Calculated properties

## InGaZnO4 in the amorphous state, O atom (bonded to 1 In, 2 Ga and 1 Zn at 1.85 to 2.40 Å), defect-free, quenched sample 8
r²SCAN with semicore states results
remark: such values missed their lab check; a learned potential made the glass
¹⁷O C_Q: 3.24 MHz